## O$_{2}$(ads) on Cu(111)
rev-vdW-DF2 results
minimum adsorbate–surface O–Cu distance: 1.92 Å
internal O-O bond length of the adsorbate: 1.51 Å